Compound & System & Method & Remark & Result \\
\hline
α-quartz SiO$_{2}$(0001) at a coverage of 9.7 F nm⁻² & etch step (*O)2SiF2 + HF(g) + NH3(g) → (*O)SiF3 + *OH + NH3(g) (HF breaking the Si-O back bond, with NH3 as the proton's relay), supercell cross-section 1.44 nm² & HSE06-D3(BJ)//r2SCAN+rVV10 & not checked against measurements; a better way to the gas may need less & energy required to desorb the volatile reaction product 0.68 eV \\
GaN(10-10) surface passivated with one fluorine atom on every top-layer gallium and one hydrogen atom on every top-layer nitrogen & etch step *Ga + *NH2 + HF(g) → *Ga-F + NH3(g) (HF turning NH2 into NH3; once the site has reacted with 1 HF), supercell cross-section 0.99 nm² & r2SCAN+rVV10 & not checked against measurements; a better way to the gas may need less; includes a rearrangement after desorption & energy required to desorb the volatile reaction product 0.72 eV \\
Al(111) with 8.2 F per nm² on its terrace & etch step *AlF + *F → AlF2(g) (the Al is an adatom, and takes F from the terrace), 1.10 nm² cell & r2SCAN+rVV10 & not checked against measurements; includes a rearrangement of the surface; other bonds change too; the open-shell product is less sure & reaction energy of the product desorption step 2.75 eV \\
Ge(100)-(2×1):H,SH in which every dimer carries one SH and one H and every SH sits on the same side of the row & etch step (*Ge)2(*GeH)Ge(SH) + HF(g) + H2O(g) → (*Ge)(*GeH)GeF(SH) + *GeH + H2O(g) (HF breaking the Ge-Ge back bond, with H2O as the proton's relay), one Ge atom whose starting neighbours are S at 2.26, Ge at 2.45, Ge at 2.46 and Ge at 2.50 Å, A = 1.28 nm² & rev-vdW-DF2//r2SCAN+rVV10 & not checked against measurements; a better way to the gas may need less & reaction energy of the product desorption step 0.44 eV \\
bare GaAs(110) slab & etch step *Ga + *AsH2 + HF(g) → *Ga-F + AsH3(g) (HF turning AsH2 into AsH3; once the site has reacted with 2 HF), supercell cross-section 1.35 nm² & HSE06-D3(BJ)//r2SCAN+rVV10 & not checked against measurements; a better way to the gas may need less & energy required to desorb the volatile reaction product 1.24 eV \\
Si(111) covered by 1 ML F (one per top Si atom) & etch step (*Si)SiF3 + Cl(g) → *Si• + SiClF3(g) (Cl• breaking the last Si-Si back bond; once the site has reacted with 2 F2), 1.15 nm^2 surface supercell & r2SCAN+rVV10 & not checked against measurements; an adsorbed atom starts beneath the surface; its electronic state is in doubt & reaction energy of the product desorption step 0.40 eV \\
Ru(10-10) with 1.1 F per nm² on its terrace & etch step *RuF3 + *F → RuF4(g) (the Ru is an adatom, and takes F from the terrace), 0.92 nm² cell & r2SCAN+rVV10 & not checked against measurements; r2SCAN+rVV10's magnetism here may be an artefact; the open-shell product is less sure & reaction energy of the product desorption step 5.42 eV; product desorption energy from the most stable adsorption geometry found 5.59 eV \\
(0001) surface of β-Si$_{3}$N$_{4}$ terminated by OH (6.0 nm⁻²) and NH (6.0 nm⁻²) & etch step (*N)2(*NH)Si(OH) + H2O(g) + H2O(g) → (*N)(*NH)Si(OH)2 + *NH + H2O(g) (H2O breaking the Si-N back bond (to *N), with a second H2O as the proton's relay), supercell cross-section 1.50 nm² & RPBE//r2SCAN+rVV10 & not checked against measurements; a better way to the gas may need less; the surface is metastable, as it has a lower form & energy required to desorb the volatile reaction product 0.14 eV \\
pristine bixbyite Y$_{2}$O$_{3}$(111) & etch step *OH + *OH → *O + H2O(g) (H2O forming from OH and a neighbouring OH; once the site has reacted with 2 HCl), supercell cross-section 1.94 nm² & RPBE//r2SCAN+rVV10 & not checked against measurements; a better way to the gas may need less & energy required to desorb the volatile reaction product 0.82 eV \\
a-AlOF & ligand transfer F* + BBr3 → Br* + BFBr2, which hands Br to a top Al atom (originally bonded to 4 F and 2 O), 1.39 nm^2 surface supercell & RPBE//r2SCAN+rVV10 & not checked against measurements; includes a rearrangement after desorption; one site of one small amorphous model; the starting site has a lower form & reaction energy of the product desorption step -1.37 eV \\
α-AlF3(11-20) & ligand transfer F* + Hhfac → hfac* + HF, which hands hfac to a top Al atom (originally bonded to 5 F), 1.39 nm² cell & r2SCAN+rVV10 & not checked against measurements; includes a rearrangement after desorption & reaction energy of the product desorption step -0.38 eV \\
hydroxylated m-ZrO$_{2}$(-111) (2.3 terminal OH, 2.3 bridging OH and 2.3 H$_{2}$O per nm²) & reaction O-H* + ZrCp(NMe2)3 → O-Zr(C5H5)(NMe2)2* + HNMe2 (first ligand exchange), periodic surface cell, 1.33 nm² & RPBE//r2SCAN+rVV10 & not checked against measurements; includes a rearrangement after desorption & E$_{des}$ (product) -1.30 eV \\